Calculated properties

At the PET-OMat-S (machine-learned potential) level, rhombohedral Al5P4Sb (R3m, #160) (remark: without LO-TO splitting) shows a top optical phonon of 442 cm-1. At the TM level, orthorhombic Cd2Mg2S3Se (Pmm2, #25) shows a volume of 24.5 Å³/atom. According to HSE06, trigonal SrAl2H2 (P-3m1, #164) (with the lattice vectors of SrGa2H2) has a density of states within about 0.2 eV of the Fermi level of 0.044 states/eV per atom. At the LDA (VWN) level, monoclinic ZrTiTe4 (C2/m, #12) (+2.4% [100] uniaxial strain) shows a density of states within about 0.2 eV of the Fermi level of 0.426 states/eV per atom. At the r2SCAN level, rhombohedral HgAsP (R3m, #160) shows a volume of 26.1 Å³/atom. According to r2SCAN, monoclinic Ta3TiC2 (Pm, #6) has a density of states within about 0.2 eV of the Fermi level of 0.569 states/eV per atom, a Drude plasma energy (mean over directions) of 3.628 eV and a resistivity times mean free path, ρλ (mean over directions) of 14.50 10⁻¹⁶ Ω m². At the MS1 level, tetragonal MoCuZn (P4mm, #99) shows a volume of 13.5 Å³/atom. At the GFN1-xTB (tight binding) level, SnSi7C8 (F-43m) shows a shear modulus (Hill average) of 126.7 GPa, a Young's modulus (Hill average) of 313.2 GPa, an elastic constant C11 of 313.0 GPa, an elastic constant C12 of 139.8 GPa and an elastic constant C44 of 163.6 GPa. According to HSE06, monoclinic AuBO2 (C2/m, #12) (with the lattice vectors of AgBO2) (remark: without LO-TO splitting) has a top optical phonon of 1244 cm-1. At the LDA level, rhombohedral Na2MgHgF6 (R3, #146) shows an elastic constant C13 of 53.02 GPa, an elastic constant C33 of 77.22 GPa, an elastic constant C44 of 24.59 GPa, a Poisson's ratio (Hill average) of 0.357, a longitudinal speed of sound in a polycrystal of 4.422 km/s and a transverse speed of sound in a polycrystal of 2.088 km/s. According to r2SCAN+rVV10, tetragonal ZrAu4 (I4/m, #87) has an energy of formation of -0.46 eV/atom. At the r2SCAN level, Zr2TiAl (Fm-3m) (remark: doubtful; without LO-TO splitting) shows a top optical phonon of 276 cm-1. According to r2SCAN, rhombohedral Sn5SSe3Te (R3m, #160) has a density of 5.821 g/cm³, a mean distance to the nearest neighbour of 2.893 Å, a lattice constant a of 4.261 Å, a lattice constant c of 53.90 Å and a mean distance from the Sn site to its first shell of neighbours of 3.025 Å. According to PET-OMat-S (machine-learned potential), Pb2HgSeTe2 (Imm2) has an energy of formation of -0.28 eV/atom. At the PBEsol level, tetragonal WRu3Al2 (P4/mmm, #123) shows an elastic constant C33 of 374.3 GPa, an elastic constant C44 of 135.8 GPa, a Poisson's ratio (Hill average) of 0.298, a longitudinal speed of sound in a polycrystal of 6.048 km/s, a transverse speed of sound in a polycrystal of 3.241 km/s and an elastic Debye temperature of 450.7 K. At the PET-OMat-S (machine-learned potential) level, orthorhombic InB4N5 (Imm2, #44) (under an applied pressure of 4.5 GPa) shows a mean lattice thermal conductivity at 300 K of 54.96 W/(m K) and a mean lattice thermal conductivity at 300 K with a single isotope of each element of 58.52 W/(m K). According to HSEsol, tetragonal CsRb3S2 (P-4m2, #115) has a bulk modulus of 18 GPa. According to HSE06, tetragonal ZrAlZn (I4mm, #107) has a lowest optical phonon at the zone centre (negative if imaginary) of 146.3 cm⁻¹. At the TPSS level, hexagonal VTe2 (P-6m2, #187) shows a net moment of 0.32 μB/atom. At the PBEsol level, monoclinic W7Ir (C2/m, #12) shows a calculated band gap of 0.00 eV. According to HSE06, orthorhombic MgCd2Se3 (Cmc21, #36) ((001) in-plane biaxial strain of -1%) has a calculated band gap of 2.22 eV. According to HSE06, MgHfZnGa (Pmmm) (remark: without LO-TO splitting) has a top optical phonon of 296 cm-1. At the rVV10 level, monoclinic Ti3S5Se (Cm, #8) shows a bulk modulus of 41 GPa. According to PBEsol, tetragonal SrRuO3 (I4/mcm, #140) (+1% biaxial (110) strain at constant perpendicular cell length) (remark: without LO-TO splitting) has a top optical phonon of 642 cm-1.